At the r2SCAN with HSE06 band edges level, a missing Rb atom (VRb) in Rb₂Na₃ReO₆ (rubidium sodium rhenium oxide) (space group No. 12) shows a zero phonon line (electron capture at charge 0) of 2.02 eV, a relaxation energy (electron capture at charge 0) of 1.44 eV, a mean phonon energy (electron capture at charge 0) of 48 meV, a lower bound on the Huang Rhys factor (electron capture at charge 0) of 30.3 and a classical barrier to nonradiative capture (electron capture at charge 0) of 0.06 eV.
According to r2SCAN, the (101) surface of DyZn2 (space group Imma) (ending in Dy over Dy and, on the other side, ending in 2 Zn over 2 Zn) has a mean surface energy of 1.48 J/m² and a mean tensile surface stress averaged over directions of 0.2 N/m.
At the r2SCAN level, interstitial Ge diffusion in zinc telluride (+2 charge state) shows a migration barrier (in all three dimensions) of 1.29 eV.
At the HSE06 level, a pair made of Te-site As and a missing Cd atom (AsTe–VCd) in cadmium telluride (remark: As_Te–v_Cd(+2) can rearrange into a lower defect; As_Te–v_Cd can rearrange into a lower defect; the host may rearrange around As_Te(+1)) shows a binding energy (positive if they attract) (As_Te(+1) + v_Cd(0) + h⁺ → As_Te–v_Cd(+2)) of 1.92 eV.
At the HSE06 level, a missing S atom (VS) in IrPS (space group No. 198) shows a transition level above valence band (-1/-2) of 2.56 eV and a transition level below conduction band (-1/-2) of 0.15 eV.
According to r2SCAN+rVV10 with HSE06 band edges, As-site N (NAs) in Ca₄As₃ (calcium arsenide) (space group No. 55) (8i site at (0.16, 0.18, 0.23), under the growth conditions most favorable for the defect) (remark: further charges may be stable) has a formation energy with Fermi level at valence band top (charge +2) of 0.87 eV, a formation energy with Fermi level at valence band top (charge 0) of 1.31 eV and a formation energy with Fermi level at valence band top (charge -1) of 2.36 eV.
At the HSE06 level, interstitial Hf in monoclinic HfO2 (space group P21/c) (remark: further charges may be stable) shows a zero phonon line (hole capture at charge +3) of 3.16 eV, a relaxation energy (hole capture at charge +3) of 0.80 eV, an emission peak if radiative (hole capture at charge +3) of 2.36 eV and an emission width at 300 K (hole capture at charge +3) of 0.60 eV.
According to r2SCAN with HSE06 band edges, Sr-site Pr (PrSr) in Sr₂In₂O₅ (strontium indium oxide) (space group No. 12) (remark: 4f levels left out) has a transition level above valence band (+1/0) of 3.01 eV and a transition level below conduction band (+1/0) of 0.02 eV.